First-principles data

trigonal HgCd3STe3 (space group P3m1, No. 156) by HSE06 => calculated width of the largest electronic gap close to EF 0.648 eV, calculated electronic gap between occupied and empty levels 0.648 eV
AlN, Si at the Al position (Si_Al), site fraction 1/24 by r2SCAN => calculated width of the largest electronic gap close to EF 4.819 eV, calculated electronic gap between occupied and empty levels 0.000 eV [measured: undoped AlN (wurtzite, P63mc): band gap 6.2 eV (300 K, direct)]
MgCd2ZnS4 (space group P3m1), neutral S vacancy (next to 1 Cd and 3 Mg), 32-atom cell by PBE => calculated width of the largest electronic gap close to EF 1.763 eV, calculated electronic gap between occupied and empty levels 1.763 eV
orthorhombic ZrAg2SrTe4 (space group Cmm2, No. 35), Ca at the Ag position (Ca_Ag), site fraction 1/8 by PBE => calculated width of the largest electronic gap close to EF 0.801 eV, calculated electronic gap between occupied and empty levels 0.000 eV
monoclinic Cd3Mg3S4Se2 (space group Cm, No. 8) by HSE06@PBE => calculated width of the largest electronic gap close to EF 1.409 eV, calculated electronic gap between occupied and empty levels 1.409 eV
trigonal Mo2W2S5Se3 (space group P3m1, No. 156), neutral vacancy on the S sublattice (V_S) (site 5 of 5), periodic cell with 36 atoms by PBE0@PBE => calculated width of the largest electronic gap close to EF 1.527 eV, calculated electronic gap between occupied and empty levels 1.527 eV
willemite-II Si3N4 (space group I-43d, No. 220), Ga at the Si position (Ga_Si), Ga doping level: 16.7% by PBE => calculated width of the largest electronic gap close to EF 3.888 eV, calculated electronic gap between occupied and empty levels 0.000 eV [measured: undoped Si3N4 (amorphous): band gap 5.0 eV (stoichiometric)]
LiAlW2O8 (space group P2), neutral W interstitial, 24-atom cell by mBJ => calculated width of the largest electronic gap close to EF 1.707 eV, calculated electronic gap between occupied and empty levels 0.000 eV